Simulation summary

- Ba5Si8O21 (C2/c, No. 15): HSE06 hybrid DFT calculated band gap 6.30 eV
- Al2SeO6 (Pnnm, No. 58), element: O: r2SCAN-L change of ¹⁷O's mean shielding with volume -5.72 ppm per %, largest span of ¹⁷O's shielding 370 ppm
- In2Hf4N3 (P-3m1, No. 164): r2SCAN meta-GGA density 11.88 g/cm³, cohesive energy 6.27 eV/atom, states at Fermi level 0.349 per eV per atom
- α-quartz-type aluminum phosphate: G0W0@r2SCAN, before the exciton calculated band gap by G0W0, before the exciton 9.77 eV
- Sc6N5 (C2/m, No. 12), (131) surface plane: r2SCAN+rVV10 surface energy 1.57 J/m2
- LaMg6Ge2 (P-3m1, No. 164), (10-10) surface plane: r2SCAN meta-GGA work function 3.63 eV
- AlTaO4 (Pbcn), interstitial Fe: r2SCAN, against HSE06's band edges defect's donor level, below the conduction-band bottom 1.09 eV, defect's deepest level, from the nearer band edge 2.20 eV
- Ca3Ag8 (Im-3m, No. 229): r2SCAN meta-GGA shear modulus 21 GPa, Young's modulus 55 GPa